Relaxed structures from a DFT study of a Ga vacancy near the interface of Al2O3 on Ga-terminated GaAs(001)

They can include metastable forms and reference structures, such as a clean host or a free molecule. Learned potentials proposed many of the starting structures, and made any amorphous part.

A periodic cell (Al112As96Ga111H4O190, charge +1), relaxed in HSE06:
513
Lattice="11.3358 11.3358 0 -11.3358 11.3358 0 -0.0466 0.1965 31.2178" pbc="T T T"
Ga -2.675 8.685 0.149
O 1.763 4.116 0.217
Ga 8.658 8.691 0.15
Ga -8.769 8.821 0.237
Ga 2.568 8.821 0.212
O 1.739 15.422 0.22
Ga 0.125 11.248 0.307
Ga -11.21 11.251 0.317
Ga -3.179 14.08 0.251
Ga 8.162 14.082 0.264
Ga -5.545 16.835 0.316
Ga 5.792 16.834 0.334
Ga -6.081 11.805 0.488
Ga 5.257 11.808 0.47
Ga 2.856 2.913 0.966
Ga 2.858 14.233 0.951
As -1.53 4.296 1.39
As -1.534 15.628 1.384
As 1.251 7.156 1.467
As -4.282 7.266 1.489
As 7.054 7.264 1.481
As 1.244 18.488 1.474
As -1.454 10.049 1.734
As -7.252 10.061 1.714
As 4.089 10.057 1.692
As 9.879 10.051 1.737
As 1.328 1.345 1.91
As 1.331 12.671 1.904
As -4.382 12.799 1.872
As 6.947 12.799 1.872
As 4.362 4.443 1.957
As 4.352 15.769 1.957
Ga -2.892 5.74 2.925
Ga -2.892 17.073 2.918
Ga -0.134 2.965 2.996
Ga 2.677 5.844 3.031
Ga -5.747 8.602 3.006
Ga 5.592 8.604 2.996
Ga -0.13 14.297 2.988
Ga 2.673 17.175 3.037
Ga -0.054 8.529 3.053
Ga -0.058 19.865 3.056
Ga -2.902 11.373 3.191
Ga 8.43 11.375 3.191
Ga 2.77 11.346 3.292
Ga -8.569 11.356 3.301
Ga -5.65 14.298 3.331
Ga 5.68 14.296 3.335
As 1.309 4.352 4.449
As -1.509 18.457 4.447
As -1.515 1.559 4.509
As -1.505 7.124 4.45
As -7.198 7.223 4.471
As 4.141 7.229 4.459
As -4.358 9.957 4.531
As 6.977 9.955 4.53
As -1.51 12.895 4.506
As 1.304 15.684 4.453
As -4.225 4.431 4.577
As 1.304 9.924 4.583
As -7.151 12.849 4.619
As 4.181 12.841 4.62
As -4.219 15.768 4.571
As 1.3 21.261 4.583
Ga 2.71 2.95 5.941
Ga -0.089 5.745 5.91
Ga 5.564 5.798 5.893
Ga -2.92 8.533 5.913
Ga 8.416 8.529 5.912
Ga -0.101 11.432 5.916
Ga 11.233 11.432 5.917
Ga 2.708 14.281 5.943
Ga -0.095 17.081 5.911
Ga 5.561 17.131 5.912
Ga -2.886 2.948 5.982
Ga 2.761 8.572 5.979
Ga -5.735 11.407 5.985
Ga 5.602 11.405 5.986
Ga -2.885 14.284 5.978
Ga 2.754 19.912 5.985
As 4.162 4.366 7.327
As -1.519 9.999 7.322
As 9.822 9.991 7.322
As 4.15 15.694 7.346
As 1.31 1.502 7.359
As -1.477 4.348 7.387
As -4.357 7.172 7.373
As 1.323 7.153 7.36
As 6.975 7.167 7.365
As -7.182 10.013 7.388
As 4.163 10.002 7.389
As 1.308 12.838 7.364
As -4.322 12.857 7.366
As 7.011 12.855 7.372
As -1.485 15.688 7.389
As 1.312 18.491 7.365
Ga -0.093 2.911 8.796
Ga -2.932 5.743 8.785
Ga 2.753 5.759 8.772
Ga -5.769 8.601 8.793
Ga -0.104 8.592 8.759
Ga 5.567 8.579 8.798
Ga -8.605 11.431 8.8
Ga -2.908 11.424 8.762
Ga 2.732 11.416 8.787
Ga 8.435 11.417 8.753
Ga -0.105 14.249 8.797
Ga -5.78 14.262 8.761
Ga 5.559 14.258 8.777
Ga -2.952 17.075 8.788
Ga 2.733 17.096 8.785
Ga -0.102 19.932 8.781
As 1.342 4.334 10.17
As -1.521 7.181 10.192
As 4.139 7.183 10.223
As -4.346 10.041 10.17
As 1.303 10.003 10.211
As 7.015 10.012 10.169
As -1.52 12.831 10.224
As 4.154 12.819 10.213
As 9.826 12.811 10.212
As -7.187 12.859 10.205
As -4.361 15.646 10.212
As 1.3 15.682 10.186
As 6.976 15.668 10.214
As -1.55 18.518 10.199
As 4.131 18.532 10.209
As 1.318 21.336 10.23
Ga 2.725 2.942 11.621
Ga 5.56 5.747 11.615
Ga -0.058 5.763 11.569
Ga -2.962 8.612 11.578
Ga 8.407 8.638 11.626
Ga -5.743 11.447 11.61
Ga -0.088 11.433 11.645
Ga 5.639 11.411 11.603
Ga 8.377 14.209 11.616
Ga 2.708 14.261 11.572
Ga -0.127 17.1 11.601
Ga 5.567 17.132 11.607
Ga 2.694 8.58 11.656
Ga 11.258 11.432 11.66
Ga -2.974 14.206 11.66
Ga 2.725 19.924 11.686
As -1.473 4.308 12.929
As 4.101 4.375 13.031
As 6.971 7.199 13.037
As -4.395 7.263 13.03
As -7.126 10.033 13.039
As -1.547 9.998 13.017
As 4.219 9.973 13.04
As -1.562 15.692 13.007
As 4.101 15.699 12.951
As 1.338 1.53 13.065
As 1.317 7.109 13.099
As 9.851 9.976 13.077
As -4.407 12.83 13.13
As 6.955 12.812 13.105
As 1.345 12.872 13.053
As 1.27 18.466 13.07
Ga -2.897 5.764 14.218
As 4.903 7.882 14.22
Ga -0.179 8.54 14.407
Ga -8.494 11.486 14.443
Ga 2.892 11.523 14.43
Ga -0.127 14.323 14.44
Ga 5.449 14.311 14.391
Ga -0.114 2.96 14.451
Ga -2.967 11.337 14.488
Ga 8.411 11.352 14.469
Ga -5.821 14.38 14.493
Ga -3.054 16.988 14.477
Ga 2.726 17.042 14.455
Ga -0.09 19.898 14.546
Ga 2.74 5.699 14.593
Ga -5.829 8.613 14.582
As -4.384 4.461 15.572
As 1.347 10.078 15.611
H 3.383 6.536 15.778
As -1.568 7.04 15.83
As -9.791 9.946 15.793
As 9.832 12.827 15.827
As -1.6 12.905 15.799
As -4.707 15.991 15.909
As -1.593 18.398 15.906
As 3.977 18.526 15.893
As 1.284 4.253 15.989
As -7.248 12.978 15.97
As 4.084 13.014 15.995
As 1.294 15.662 15.957
As -4.303 9.954 16.076
As 7.303 10.183 16.35
Ga 5.455 8.519 16.625
Ga 8.233 14.308 16.905
Ga -3.283 14.358 16.87
Ga -11.129 11.525 16.994
Ga 0.067 11.621 16.978
Ga 5.579 17.146 17.06
Ga -5.568 11.738 17.225
Ga 5.887 11.912 17.21
Ga 0.119 5.975 17.3
Ga -3.215 8.03 17.332
Ga 0.115 17.33 17.358
Ga -3.042 19.546 17.522
Ga 2.413 2.698 17.596
Ga 2.191 9.004 17.571
Ga 2.32 14.094 17.606
Ga 2.656 19.903 17.674
O 0.78 7.757 17.881
O 4.031 8.8 17.854
O -4.377 13.096 17.887
O 6.949 13.29 17.934
O 0.924 19.002 17.936
O -4.709 7.131 17.975
O 6.504 7.739 18.048
H 5.004 16.051 18.052
O -10.037 12.564 18.192
O 1.214 12.594 18.174
O -0.217 10.425 18.412
O -2.596 3.76 18.469
O -2.629 14.988 18.467
O -0.155 21.744 18.464
O 4.859 11.274 18.645
O -7.024 8.387 18.651
O -6.557 11.219 18.712
Al -0.383 8.724 18.808
O -0.061 5.129 18.935
O -2.014 8.024 18.869
O -0.083 16.399 18.946
Al -0.141 20.048 18.885
O 2.95 3.873 18.964
O 2.809 15.211 19.016
O -1.824 19.357 18.971
O -9.016 9.963 19.223
O 2.256 10.066 19.198
Al 4.016 9.842 19.455
Al -10.188 11.294 19.547
Al -3.761 13.715 19.473
Al 7.582 13.846 19.526
Al -5.543 7.607 19.56
Al 1.03 11.355 19.562
Al -1.274 3.916 19.685
Al -1.3 15.172 19.677
Al 5.949 7.643 19.799
Al -7.316 9.736 19.796
Al 1.405 4.764 20.104
O 5 5.923 20.145
Al -6.105 12.097 20.125
Al 5.305 12.109 20.094
O -4.932 15.053 20.053
O 6.403 15.136 20.126
Al -6.902 15.314 20.115
Al 4.393 15.392 20.072
Al 1.381 16.073 20.143
O 1.92 6.614 20.242
O 4.904 17.378 20.215
O -2.149 2.343 20.299
O 0.401 3.186 20.32
O -4.396 12.057 20.321
O 7.003 12.126 20.315
O -2.18 13.592 20.293
O 1.88 17.91 20.316
O -4.022 6.906 20.431
O 6.313 9.378 20.449
O 0.345 14.482 20.358
O -3.893 18.186 20.394
O -5.258 9.294 20.457
Al -2.49 7.682 20.607
O 4.238 8.306 20.573
O -0.045 8.589 20.556
O 4.387 13.523 20.641
O -6.955 13.537 20.74
Al -2.389 19.043 20.66
O 0.069 19.947 20.657
Al -4.094 5.207 20.846
O -0.44 11.263 20.783
O 10.939 11.308 20.797
Al -4.063 16.458 20.783
O -2.278 4.933 20.872
Al 3.535 6.604 20.918
O -2.263 16.183 20.887
O -9.444 12.214 20.987
O 1.852 12.229 20.99
O -2.599 9.361 21.132
O 4.301 10.931 21.055
Al 3.468 18.012 21.056
O -7.485 8.423 21.168
O 8.836 9.376 21.22
Al -4.003 10.487 21.221
Al 7.468 10.561 21.229
O -7.041 10.988 21.199
O 3.083 4.654 21.257
O 3.104 15.963 21.285
Al 0.591 7.073 21.363
Al -1.59 12.45 21.378
Al 9.784 12.499 21.35
Al 0.591 18.381 21.462
Al 0.933 2.202 21.636
O 0.321 5.308 21.619
Al -0.935 9.78 21.6
Al -0.83 21.159 21.637
Al 3.42 12.468 21.729
Al 0.912 13.556 21.697
O 0.343 16.589 21.692
Al -7.929 12.477 21.839
Al 5.112 9.353 22.041
O -1.448 7.142 22.054
O -1.39 18.433 22.061
O -2.76 11.566 22.243
O 8.621 11.64 22.249
Al -6.306 9.258 22.257
Al -1.324 5.274 22.394
Al -1.315 16.558 22.411
O -4.567 16.527 22.494
O -0.528 1.9 22.606
O -4.556 5.218 22.559
O -0.556 13.168 22.634
O 3.641 6.725 22.741
O 2.197 2.697 22.805
O 6.503 10.392 22.818
O 2.161 14.088 22.839
O 6.086 7.92 22.914
O -4.855 10.317 22.861
O 3.552 17.876 22.925
Al 2.97 4.379 22.999
O 1.07 7.686 22.957
Al 2.989 15.81 23.044
O -5.289 7.866 23.056
O 1.065 18.995 23.066
O -2.297 3.868 23.324
Al -5.939 6.179 23.345
Al 5.405 6.237 23.255
O 3.705 9.425 23.308
O -0.562 9.677 23.319
O -4.658 13.446 23.277
O 6.701 13.46 23.262
O -2.303 15.172 23.334
O 4.041 12.17 23.351
O -0.533 21.04 23.365
O -7.33 12.154 23.47
Al -4.093 15.129 23.506
Al 7.249 15.14 23.533
O -7.61 9.386 23.617
O 4.644 15.714 23.62
O -6.727 15.787 23.566
Al 2.663 7.956 23.714
Al -0.656 7.615 23.808
Al -3.656 11.664 23.774
Al 7.684 11.718 23.765
Al 2.666 19.231 23.822
Al -0.666 18.931 23.868
Al -1.474 2.467 23.997
O -0.662 5.822 24.014
Al 7.133 8.91 24.03
Al -1.484 13.775 24.019
O -0.693 17.137 24.045
Al -4.188 8.855 24.106
O 1.538 11.99 24.239
Al 5.345 12.953 24.242
Al 3.126 10.883 24.324
O -9.827 12.018 24.292
Al -5.983 12.923 24.289
O 2.041 4.415 24.521
Al 0.434 10.634 24.455
Al -8.234 10.878 24.481
Al 0.41 21.999 24.524
Al 1.542 2.549 24.621
O -3.064 10.171 24.573
O 8.259 10.201 24.551
Al 1.552 13.904 24.611
O 2.043 15.773 24.576
O -2.528 7.796 24.693
O -2.524 19.155 24.665
O -2.558 12.709 24.85
O 8.785 12.746 24.848
O 1.855 9.628 24.894
O -0.163 3.083 24.965
O 5.321 6.331 25.004
O -0.164 14.404 24.967
O -6.034 6.278 25.094
O -9.545 9.698 25.071
O -4.527 15.562 25.141
O -4.89 11.821 25.222
O 6.441 11.856 25.203
O 6.814 15.534 25.178
Al -6.326 15.825 25.344
Al -0.46 4.805 25.396
O 2.369 7.168 25.384
Al 5.005 15.778 25.411
Al -0.457 16.119 25.417
O -0.257 8.184 25.53
Al -1.809 9.37 25.492
O -6.673 14.005 25.466
O 4.643 13.964 25.471
O 2.338 18.511 25.499
Al -1.847 20.723 25.495
O -5.207 8.95 25.639
O 6.102 8.971 25.559
O -0.297 19.505 25.595
O -0.662 10.757 25.816
O 4.009 11.365 25.831
O -0.729 22.117 25.842
O -7.316 11.41 25.942
Al 2.261 5.458 25.967
Al 2.252 16.786 26.037
Al 1.394 8.448 26.165
O -1.937 5.13 26.325
Al 5.866 7.348 26.295
Al 5.665 10.534 26.341
O -1.942 16.457 26.334
Al 1.349 19.79 26.261
O 2.039 2.304 26.378
Al -5.479 7.327 26.353
Al -5.669 10.518 26.39
Al -3.526 12.476 26.428
Al 7.805 12.494 26.422
O 2.022 13.598 26.359
Al -2.374 7.096 26.501
Al -2.367 18.438 26.492
O 3.783 4.895 26.59
Al 3.693 13.014 26.553
Al -7.612 13.087 26.593
Al -3.728 4.569 26.731
O 0.651 5.243 26.702
Al -3.735 15.906 26.703
O 3.766 16.187 26.651
O 0.631 16.554 26.747
O -3.991 6.503 26.824
O -3.995 17.846 26.777
O -3.413 14.114 27.028
O 7.928 14.117 27.048
O -2.421 8.911 27.085
O -2.46 20.244 27.085
O 4.633 7.248 27.548
Al -0.784 11.071 27.547
O -6.716 7.236 27.596
Al 10.537 11.085 27.569
O -4.643 11.489 27.618
O 6.697 11.484 27.594
O 2.1 9.026 27.69
Al 0.865 2.299 27.774
O 4.829 9.848 27.803
O -2.245 12.012 27.783
O 9.08 12.026 27.809
Al 0.859 13.625 27.764
O -5.279 15.873 27.784
O 6.05 15.862 27.802
O 2.094 20.344 27.782
O -6.503 9.838 27.854
O -0.657 3.169 27.986
O -1.379 6.913 27.981
O -10.638 11.892 28.025
O 0.704 11.884 28.023
O -0.663 14.49 27.985
O -1.4 18.248 27.99
Al -0.937 5.172 28.092
Al -0.946 16.506 28.097
Al 4.521 5.552 28.228
O -6.976 13.022 28.21
O 4.345 12.979 28.164
Al 3.748 8.545 28.349
Al 4.505 16.873 28.263
Al -2.317 2.656 28.433
Al -7.582 8.536 28.41
Al -2.323 13.988 28.419
O -0.312 9.692 28.514
O -0.325 21.03 28.513
O -2.715 4.52 28.733
O -2.715 15.844 28.738
Al -1.66 8.541 28.76
Al -6.507 11.318 28.771
Al 4.837 11.302 28.755
Al -1.681 19.88 28.759
Al 1.433 10.342 28.905
Al -9.908 10.355 28.922
O 3.028 5.388 29.046
O 1.868 2.843 29.109
O 1.873 14.175 29.09
O 3.009 16.74 29.084
Al -3.642 11.449 29.221
Al 7.699 11.456 29.208
Al -4.391 4.859 29.292
O -8.311 11.301 29.279
O 3.031 11.28 29.27
Al -4.39 16.194 29.279
Al 3.14 13.044 29.495
Al -8.195 13.06 29.523
O 0.102 5.345 29.569
O 0.087 16.676 29.577
O -5.669 6.016 29.738
O 5.675 6.028 29.719
O -2.91 9.836 29.706
O 8.422 9.84 29.704
Al 1.726 4.59 29.761
Al 1.707 15.914 29.767
O -3.047 13.178 29.865
O 8.292 13.188 29.879
O 3.479 8.494 30.018
O -7.804 8.489 30.087
O 6.011 11.449 30.065
O -5.329 11.45 30.083
H -0.572 0.955 30.398
H -0.576 12.295 30.397
O -1.555 7.714 30.459
O -1.56 19.056 30.461
O 1.18 10.151 30.691
O 1.18 21.487 30.703
O -4.435 15.562 30.911
O 6.914 15.569 30.925
O 3.936 13.304 31.02
Ga -0.474 6.251 31.131
O -7.404 13.305 31.051
Ga -0.485 17.59 31.133
